{"formula": "L10 NiPt", "sg": "P4/mmm", "xc": "hybrid DFT (HSE06)", "average volume per atom [Å3/atom]": 13.6}